Task: estimate the HSE result for a niobium atom occupying a hafnium lattice site complexed with an oxygen-site vacancy (NbHf–VO) in monoclinic hafnium(IV) oxide (at the O site with 3 Hf neighbors (average distance 2.08 Å), spin moment 1 μB in the +2 charge state and 0 μB in the +1 charge state) (remark: a lower electronic state was found; the host also self-traps holes; such values missed their lab check).
Answer: FWHM at 0 K of the luminescence from hole capture by a centre of charge +1 0.47 eV